Cr3 Mo3 Si2 [R-3, no. 148], at 5 GPa by DFT (PBEsol) → DOS within ~0.4 eV of EF 0.598 states/eV per atom
Pb5 Se4 Sn1 Te2 [Pm, no. 6] by BLYP → DOS within ~0.4 eV of EF 0.249 states/eV per atom
Ge2 Rh2 U1 [I4/mmm, no. 139], +2.4% uniaxial strain along [100], other dimensions held by HSE12s → DOS within ~0.4 eV of EF 0.354 states/eV per atom, maximum atom-resolved spin moment 2.397 Bohr magnetons
Ce1 Pd2 Zn3 [P6/mmm, no. 191], on the lattice of CeFe2Zn3 by MS-B86bl → DOS within ~0.4 eV of EF 1.167 states/eV per atom, spin polarization around the Fermi energy 44.57 %, maximum atom-resolved spin moment 0.569 Bohr magnetons
Sn2Si5C4Ge3 [R3m], at 1 GPa by TM → DOS within ~0.4 eV of EF 0.193 states/eV per atom
Co2 Nb1 [P6_3/mmc, no. 194], -1.5% biaxial strain in the (10-10) plane by DFT (PBEsol) → DOS within ~0.4 eV of EF 1.422 states/eV per atom, spin polarization around the Fermi energy -5.94 %, maximum atom-resolved spin moment 0.591 Bohr magnetons, E(ε) − E(0) 8.251 meV/atom, mean biaxial stress (tension positive) -7.464 GPa
Au2 Cr1 Pt9 [P4/mmm, no. 123], on the lattice of CrPt9Cu2 by r2SCAN meta-GGA → DOS within ~0.4 eV of EF 0.963 states/eV per atom, spin polarization around the Fermi energy 17.82 %, maximum atom-resolved spin moment 2.881 Bohr magnetons
Ag1 Au1 La2 Mg4 [Amm2, no. 38] by r2SCAN meta-GGA → DOS within ~0.4 eV of EF 0.596 states/eV per atom
Co1 Pt2 [I4_1/amd, no. 141], spins alternating (110) planes by optPBE-vdW → DOS within ~0.4 eV of EF 1.595 states/eV per atom, maximum atom-resolved spin moment 1.738 Bohr magnetons
Al3 As1 In3 N3 P2 [P1, no. 1] by DFT (PBEsol) → DOS within ~0.4 eV of EF 0.053 states/eV per atom
gamma-pentaniobium trisilicide by mBEEF → DOS within ~0.4 eV of EF 0.641 states/eV per atom
Ge3 N4 Nb3 O6 [Amm2, no. 38], on the lattice of Zr3Nb3N4O6 by r2SCAN meta-GGA → DOS within ~0.4 eV of EF 0.378 states/eV per atom
Co1 Mo4 Ni3 Si4 [Pm, no. 6] by optB88-vdW → DOS within ~0.4 eV of EF 0.772 states/eV per atom
InSb (indium antimonide) [Cmcm, no. 63], +2% biaxial strain in the (100) plane, other dimensions held by DFT (PBEsol) → DOS within ~0.4 eV of EF 0.394 states/eV per atom, E(ε) − E(0) 7.653 meV/atom, mean biaxial stress (tension positive) 2.092 GPa
Pt6 Ta7 [R-3m, no. 166], -1.5% uniaxial strain along [11-20] by BEEF-vdW → DOS within ~0.4 eV of EF 0.723 states/eV per atom
Co1 Hf1 Si1 [Pnma, no. 62], -1.2% biaxial strain in the (001) plane by DFT (PBEsol) → DOS within ~0.4 eV of EF 0.683 states/eV per atom, E(ε) − E(0) 4.051 meV/atom, mean biaxial stress (tension positive) -3.743 GPa
Co1 Pt1 Ru5 Ta5 [Imm2, no. 44], +2.25% shear strain between [010] and [001] by HSE06 hybrid DFT → DOS within ~0.4 eV of EF 0.481 states/eV per atom
Nb1 S8 Se2 Sn4 [P3m1, no. 156], +3% shear strain between [11-20] and [0001] by HSE06 hybrid DFT → DOS within ~0.4 eV of EF 0.113 states/eV per atom
Hf3 Si4 Ta4 Ti1 [Amm2, no. 38], -1% uniaxial strain along [010] by TPSS → DOS within ~0.4 eV of EF 0.500 states/eV per atom
Al4 N1 P2 Sb1 [Pm, no. 6], Pm order with 46% unlike pairs by r2SCAN meta-GGA → DOS within ~0.4 eV of EF 0.129 states/eV per atom
Ti1 Zr15 [Pm-3m, no. 221] by DFT (PBEsol) → DOS within ~0.4 eV of EF 1.772 states/eV per atom
Hf1 Sn1 Te4 [P-3m1, no. 164] by DFT-LDA → DOS within ~0.4 eV of EF 0.393 states/eV per atom
Al5 Ga1 N5 Sb1 [P3m1, no. 156], +1.5% biaxial strain in the (0001) plane by r²SCAN+rVV10 → DOS within ~0.4 eV of EF 0.093 states/eV per atom, E(ε) − E(0) 6.617 meV/atom, mean biaxial stress (tension positive) 5.434 GPa
Hf2 Mo9 Ti1 [Immm, no. 71] by r²SCAN+SOC → DOS within ~0.4 eV of EF 0.641 states/eV per atom
TiVO4 [I41md], +1% uniaxial strain along [100] by AM05 → DOS within ~0.4 eV of EF 0.334 states/eV per atom, spin polarization around the Fermi energy 81.02 %, maximum atom-resolved spin moment 0.980 Bohr magnetons
N8 Ti3 Y5 [I4/mmm, no. 139], C2/m order with 58% unlike pairs by DFT-LDA → DOS within ~0.4 eV of EF 0.284 states/eV per atom
Ni1 Pt2 [Immm, no. 71], spins ferromagnetic by WC → DOS within ~0.4 eV of EF 1.530 states/eV per atom, spin polarization around the Fermi energy -30.17 %, maximum atom-resolved spin moment 0.755 Bohr magnetons
Pt9AuSn2 [P4/mmm], +1% biaxial strain in the (001) plane by v2-sregTM → DOS within ~0.4 eV of EF 0.798 states/eV per atom
C8H6N2O2Te4 [P-1, no. 2], +1% biaxial strain in the (010) plane by HSE06+D3(BJ) → DOS within ~0.4 eV of EF 0.062 states/eV per atom, E(ε) − E(0) 0.307 meV/atom, mean biaxial stress (tension positive) 0.233 GPa
HfZrTa4Mo2C6 [Pm], +1.5% biaxial strain in the (010) plane by HSE12s → DOS within ~0.4 eV of EF 0.190 states/eV per atom
Rh1 Ti1 V1 [P2/c, no. 13], at 10 GPa by HSE06 hybrid DFT → DOS within ~0.4 eV of EF 0.602 states/eV per atom
Hg3 Ni6 Ta1 V2 [Cmmm, no. 65], on the lattice of TaV2Ni6Zn3 by r2SCAN meta-GGA → DOS within ~0.4 eV of EF 0.652 states/eV per atom, arithmetic mean of the Voigt and Reuss shear moduli 90.40 GPa, isotropic Young's modulus in the Voigt–Reuss–Hill (VRH) scheme 248.9 GPa, VRH Poisson's ratio 0.377, longitudinal acoustic velocity (polycrystalline average) 5.665 km s⁻¹, polycrystalline transverse sound velocity 2.517 km s⁻¹